Simulation summary

According to Boltzmann equation in the hybrid HSE06, MgHfO3 (R3c) has an off-diagonal share of the lattice thermal conductivity at 300 K in an HSE06 BTE calculation of 2.41 %, a HSE06 Boltzmann-transport lattice thermal conductivity anisotropy (highest/lowest direction) at 300 K of 1.21, a HSE06 Boltzmann-transport lattice thermal conductivity κ_l along the poorest-conducting direction at 300 K of 10.94 W/m·K, a mean fractional phonon linewidth ⟨Γ/ω⟩ at T = 300 K from HSE06 of 1.4 % and a direction-averaged lattice thermal conductivity κ_lat at 300 K from the HSE06 phonon BTE of 11.69 W/m·K.